DFT results

With r2SCAN meta-GGA, we obtain for InHo2Li (Fm-3m) a formation energy per atom of -0.35 eV/atom. Calculations on HgCaO2 (R-3m) with r2SCAN meta-GGA yield a formation energy per atom of -1.90 eV/atom. With r2SCAN meta-GGA, we obtain for Li4ScAl (P4/nmm) a formation energy per atom of -0.07 eV/atom. With r2SCAN meta-GGA, we obtain for LuBO3 (R3) a formation energy per atom of -3.26 eV/atom. With r2SCAN meta-GGA, we obtain for YCsP2O7 (P2_1/c) a formation energy per atom of -2.92 eV/atom. With r2SCAN meta-GGA, we obtain for ReLiN2 (R3m) a formation energy per atom of -0.66 eV/atom. With r2SCAN meta-GGA, we obtain for rocksalt MgO a formation energy per atom of -2.96 eV/atom. When it is measured, the formation enthalpy is -601.7 kJ/mol (NaCl type, 298 K). Calculations on ZrHfSr2O6 (P2_1/m) with r2SCAN meta-GGA yield a formation energy per atom of -3.62 eV/atom. With r2SCAN+rVV10, we obtain for Ca (P6_3/mmc) a formation energy per atom of 0.00 eV/atom. With optB86b-vdW, we obtain for Cu5LiBr6 (P3m1) a formation energy per atom of -0.44 eV/atom. Calculations on SnPdMg (F-43m) with DFT (PBEsol) yield a formation energy per atom of -0.55 eV/atom. With r2SCAN+D4, we obtain for NbI3 (P6_3/mcm) a formation energy per atom of -0.60 eV/atom. With DFT (PBEsol), we obtain for Zn2NiLi6Si3 (Imm2) a formation energy per atom of -0.34 eV/atom. With rev-vdW-DF2, we obtain for BiF3 (P63cm) a formation energy per atom of -2.52 eV/atom. When BiF3 (phase not stated) is measured, the formation enthalpy is -910.8 kJ/mol (298 K). With r2SCAN meta-GGA, we obtain for Sc2YS3 (P6_3/mmc) a formation energy per atom of -2.14 eV/atom. With DFT (PBE), we obtain for Ru2YSi2 (I4/mmm) a formation energy per atom of -0.90 eV/atom.